Computed values

Within optB88-vdW//rev-vdW-DF2, Si2H6 on CO-covered, Si-terminated Mo3Si(110) (CO coverage 3.0 nm⁻²) (slab cell with a surface area of 1.35 nm²) (remark: the same calculation in rev-vdW-DF2 missed its lab check on clean surfaces; an adsorbate has partly split) is found to have an E_ad (negative = bound) of -1.55 eV and a weakening of adsorption relative to the clean surface (positive if weaker) of -0.02 eV.